Simulation summary

Task: estimate the PBEsol ΔSCF on r²SCAN+rVV10 geometries result for a surface Mg atom (bonded to 5 O; 2.2 Å below the adsorbate-free surface's top heavy atom) beside reacted SiMe3Cl (split into C3H9Si (on O) and Cl (on Mg)) on clean (100)-oriented MgO surface (areal coverage of 0.71 per square nanometer) (remark: its lab check passed, but had no case like this; its calibration, in a metal, may not carry over; other products may be lower).
Answer: core-level Mg 2p3/2 binding energy (from the vacuum level of the adsorbate-free surface, calibrated to one measured line) 53.49 eV

Task: estimate the r²SCAN ΔSCF on r²SCAN+rVV10 geometries result for a Mg atom (bonded to 7 C, and to O of the surface) of intact adsorbed MgCp2 on α-cristobalite SiO$_{2}$(101) surface with 4.9 single silanol groups per nm² (areal coverage of 0.61 per square nanometer) (remark: its lab check passed, but had no case like this; partly dissociated, with a bond stretched by over 18%; its calibration, in a metal, may not carry over).
Answer: core-level Mg 2p3/2 binding energy (from the vacuum level of the adsorbate-free surface, calibrated to one measured line) 56.40 eV